DFT results

| crystal | theory | remark | result |
|---|---|---|---|
| single W atom adsorbed on the Ru(0001) surface at 1/4 ML Cl coverage | r2SCAN+rVV10 | not checked against measurements; the adatom is metastable, as it's lower once it enters or rearranges the surface; it has partly or wholly broken a bond of the surface; the slab's magnetism may be an artefact; the added element's arrangement is assumed | hopping barrier along the easiest diffusion direction 1.103 eV |
| a single Mn adatom on Si(100)-(2×1), with one Cl on each dimer atom | rev-vdW-DF2 | the same calculation in r2SCAN+rVV10 missed its lab check on barriers; the adatom is metastable, as it's lower once it enters or rearranges the surface; it may sink or react before it hops; assumes that the spin changes freely along the path | hopping barrier along the easiest diffusion direction 0.117 eV |
| single adatom of W on Cu(100) with one quarter of its top-layer sites taken by Si | r2SCAN+rVV10 | not checked against measurements; the adatom is metastable, as it's lower once it enters or rearranges the surface; functionals disagree on its spin; the added element's arrangement is assumed | hopping barrier along the easiest diffusion direction 1.177 eV; adatom–substrate atom exchange barrier 0.061 eV |
| lone Mo atom adsorbed on Ta(110) with both in-plane lattice constants expanded by 3% | RPBE | not checked against measurements | hopping barrier along the easiest diffusion direction 0.708 eV |